Simulation summary

[RPBE//rev-vdW-DF2] surface dissociation step Ti(NH2)F3* + * → Ti(NH)F3* + H* on N/Ti-terminated TiN(100): E_a from the adsorbed reactant = 1.49 eV
[r2SCAN+rVV10//rev-vdW-DF2] surface reaction CH2C(C)CH2O_ads → CH2C(C)CHO_ads + H_ads on single-crystal Ru(10-15) (remark: the same calculation in rev-vdW-DF2 missed its lab check): E_a from the adsorbed reactant = 0.73 eV